{"formula": "Zr2PdPtGeSi", "sg": "Pmm2", "xc": "PET-OMat-S (machine-learned potential)", "shear modulus (Hill average) [GPa]": 57.79, "Young's modulus (Hill average) [GPa]": 151.9, "Poisson's ratio (Hill average)": 0.314, "longitudinal speed of sound in a polycrystal [km/s]": 5.051, "transverse speed of sound in a polycrystal [km/s]": 2.630, "elastic Debye temperature [K]": 326.3}
{"formula": "Ti3AlO6", "sg": "R3", "xc": "MACE-MPA-0 (machine-learned potential)", "energy of formation [eV per atom]": -3.01}
{"formula": "K2NaMnF6", "sg": "I4/mmm", "case": "-1.2% biaxial strain in the (001) plane", "xc": "GGA-PBE", "largest spin moment on one atom [μB]": 3.598, "energy relative to the unstrained cell [meV/atom]": 1.594, "mean in-plane stress, positive in tension [GPa]": -1.159}
{"formula": "La2YLuO6", "sg": "P3m1", "xc": "rSCAN", "theoretical band gap [eV]": 3.89}
{"formula": "CuPt-ordered GaInSb2", "sg": "R3m", "xc": "PET-OMAD-S (machine-learned potential)", "volume [Å³ per atom]": 31.6}
{"formula": "cotunnite (PbCl2)", "case": "uniaxial [100] strain of +1.6%", "xc": "GGA-PBEsol", "longest distance from Cl to its first shell of neighbours [Å]": 3.104, "mean transverse strain [%]": -0.450}
{"formula": "Ba2YTaF12", "sg": "C222", "xc": "BLYP", "remark": "doubtful", "hole mass (harmonic mean over directions) [m_e]": 6.155}
{"formula": "BTaSi2", "sg": "R3m", "case": "external pressure of 8 GPa", "xc": "rev-vdW-DF2", "density of states within about 0.2 eV of the Fermi level [states/eV per atom]": 0.360, "mean Fermi velocity [10⁵ m/s]": 6.014}